Computed values

With DFT-PBE, we obtain for YPtBi (F$\bar{4}$3m) a ΔH$_{f}$ of -1.0 eV per atom.
With DFT-r2SCAN, we obtain for Na$_{2}$Ba$_{2}$La$_{4}$O$_{9}$ (R$\bar{3}$m) a ΔH$_{f}$ of -3.1 eV per atom.
Calculations on O3-NaTiO$_{2}$ (R$\bar{3}$m) with DFT-HSE06 yield a ΔH$_{f}$ of -2.6 eV per atom.
Calculations on MnV(PO4)2F2 (P-1) with r²SCAN+U yield a ΔH$_{f}$ of -2.4 eV per atom.
Calculations on LaCo2Al3 (P6/mmm) with DFT-r2SCAN yield a ΔH$_{f}$ of -0.3 eV per atom.
Calculations on TaBS (P6$_{3}$/mmc) with r²SCAN+rVV10 yield a ΔH$_{f}$ of -1.1 eV per atom.
With r²SCAN+rVV10, we obtain for NaLiWCl6 (Pmmm) a ΔH$_{f}$ of -1.3 eV per atom.
With DFT-r2SCAN, we obtain for K$_{3}$Ag$_{3}$Sb$_{2}$ (R$\bar{3}$m) a ΔH$_{f}$ of -0.4 eV per atom.
With DFT-r2SCAN, we obtain for Nb$_{3}$Fe$_{3}$C (Fd$\bar{3}$m) a ΔH$_{f}$ of -0.3 eV per atom.
With optB86b-vdW, we obtain for SnGe$_{2}$As$_{3}$ (Cm) a ΔH$_{f}$ of 0.0 eV per atom.
As measured, Li2SiO3 (Cmc21) has a formation enthalpy of -1649.5 kJ/mol (orthorhombic, 298.15 K). With r²SCAN+rVV10, we obtain for Li$_{2}$SiO$_{3}$ (Cmc2$_{1}$) a ΔH$_{f}$ of -2.8 eV per atom.
With DFT-r2SCAN, we obtain for NaLiCrO$_{4}$ (Cmcm) a ΔH$_{f}$ of -2.1 eV per atom.
With DFT-PBE, we obtain for CoZn (Pm$\bar{3}$m) a ΔH$_{f}$ of 0.0 eV per atom.
With DFT-r2SCAN, we obtain for Li$_{7}$ZrN$_{2}$ (P$\bar{3}$m1) a ΔH$_{f}$ of -0.6 eV per atom.
Calculations on Hf$_{2}$Zr$_{2}$In (Cmmm) with DFT-r2SCAN yield a ΔH$_{f}$ of -0.2 eV per atom.
Calculations on NaRh$_{2}$Zn$_{3}$ (P6/mmm) with DFT-r2SCAN yield a ΔH$_{f}$ of -0.2 eV per atom.
Calculations on Ga2Cr3O8 (P-1) with r²SCAN+U yield a ΔH$_{f}$ of -2.2 eV per atom.
Calculations on Na$_{3}$MnS$_{4}$ (P$\bar{4}$2$_{1}$c) with DFT-r2SCAN yield a ΔH$_{f}$ of -1.0 eV per atom.
Calculations on ordered Na$_{0.2}$Li$_{0.8}$F (I4/m) with DFT-r2SCAN yield a ΔH$_{f}$ of -3.1 eV per atom.
With DFT-r2SCAN, we obtain for Zr$_{3}$TiCdAl$_{2}$ (Pmmm) a ΔH$_{f}$ of -0.3 eV per atom.
With DFT-r2SCAN, we obtain for KOs2O6 (P-31m) a ΔH$_{f}$ of -1.3 eV per atom.
Calculations on sulvanite Cu$_{3}$NbSe$_{4}$ (P$\bar{4}$3m) with r²SCAN+rVV10 yield a ΔH$_{f}$ of -0.6 eV per atom.
Calculations on SrLuAgTe3 (Cmcm) with DFT-r2SCAN yield a ΔH$_{f}$ of -1.4 eV per atom.
With DFT-PBE, we obtain for LuSF (P-3m1) a ΔH$_{f}$ of -2.9 eV per atom.
With r²SCAN+rVV10, we obtain for NaH$_{2}$BS$_{3}$O$_{12}$ (C2) a ΔH$_{f}$ of -1.6 eV per atom.
Measurements on AlPO4 (phase not stated) find a formation enthalpy of -1733.8 kJ/mol (single crystal, 298 K). With DFT-r2SCAN, we obtain for AlPO$_{4}$ (I23) a ΔH$_{f}$ of -2.8 eV per atom.
With DFT-r2SCAN, we obtain for Tl$_{2}$MnCl$_{6}$ (Fm$\bar{3}$m) a ΔH$_{f}$ of -1.2 eV per atom.
Calculations on Ba$_{5}$PdSn$_{4}$ (P$\bar{1}$) with DFT-r2SCAN yield a ΔH$_{f}$ of -0.8 eV per atom.
With DFT-r2SCAN, we obtain for LaNi$_{3}$Pt$_{2}$ (Cmmm) a ΔH$_{f}$ of -0.6 eV per atom.
Calculations on Zr$_{2}$NiRh$_{5}$B (I4mm) with DFT-r2SCAN yield a ΔH$_{f}$ of -0.8 eV per atom.
With r²SCAN+U, we obtain for MnReF$_{6}$ (R$\bar{3}$) a ΔH$_{f}$ of -2.6 eV per atom.
With DFT-PBE, we obtain for Cs$_{4}$BaS$_{3}$ (Cmcm) a ΔH$_{f}$ of -1.2 eV per atom.